| formula | space group | case | theory | result | experiment |
|---|---|---|---|---|---|
| rutile-type SiO2 | - | (001)-oriented surface, t_film = 4.0 Å | r2SCAN+D3(BJ)-ATM | valence band maximum below the vacuum level 7.3 eV | SiO2 (amorphous): ionisation energy 9.4 eV |
| Cu4TiP2As2 | P4/mmm | - | GGA-PBEsol | DOS near EF (about ±0.4 eV) 0.536 states/eV per atom | - |